Calculated properties

1. a-SiO2 surface at a coverage of 4.1 OH/nm², band of the rock of CH3 bonded to N (mixed with the rock of CH3 bonded to C; the higher in wavenumber of 2 such; 2 modes per cell) at the reacting site after the step O-H* + O-Hf(NEtMe)3* → (O)2Hf(NEtMe)2* + HNEtMe (earlier: Hf(NEtMe)4 binds at O-H and loses NEtMe as HNEtMe), cell area 1.5 nm²: r2SCAN+rVV10 (remark: such values missed their lab check in r2SCAN+rVV10; one small patch, and a learned potential made the glass; the product may have lower forms) intensity-weighted average harmonic wavenumber 1245 cm^-1
2. otherwise hydrogen-terminated Si(110) surface, band of the bend of SiH bonded to Ge and two Si (2 modes per cell) at the reacting site before the step SiH2Cl2(g) → SiH2Cl* + Cl* (at two bonded surface atoms (bare Ge and bare Ge)), cell area 1.3 nm²: rev-vdW-DF2 intensity-weighted average harmonic wavenumber 590 cm^-1